Calculated properties

According to r2SCAN, Ta2Nb3Fe (Cmmm, no. 65) has an electronic density of states at the Fermi level N(EF) of 0.86 per eV per atom.
At the r2SCAN level, β-Ca(BH4)2 (P4_2/m, no. 84) shows a dNN(B–H) of 1.21 Å and a dNN(Ca–H) of 2.28 Å.
According to r2SCAN, Mg2ZrPd (F-43m, no. 216) has a dNN(Mg–Pd) of 2.89 Å and a dNN(Mg–Zr) of 2.89 Å.
At the r2SCAN+rVV10 level, Cs2TlIBr2 (I4/mmm, no. 139) shows a dNN(Tl–Br) of 3.40 Å, a dNN(Tl–I) of 3.55 Å and a dNN(Cs–Br) of 3.57 Å.
At the r2SCAN level, HfGa2Al6 (C2/m, no. 12) shows a dNN(Ga–Al) of 2.71 Å, an Al–Al nearest-neighbor distance of 2.72 Å and a dNN(Hf–Ga) of 2.84 Å.
According to r2SCAN+U, NiTi4(PO4)6 (R-3) has a magnetization M of 0.06 μ_B/atom.
According to r2SCAN, NiPt8Au2 (C2/m, no. 12) has a magnitude of ms(Ni) with SOC of 1.18 Bohr magnetons, a magnitude of ms(Pt) with SOC of 0.14 Bohr magnetons and a net spin moment μS from a spin-orbit calculation of 2.22 μB per formula unit.
According to r2SCAN, CoNiAs4 (P2/m, no. 10) has an imaginary part of the dielectric constant due to interband transitions at 3 eV of 23 and an imaginary part of the dielectric constant due to interband transitions at 5 eV of 10.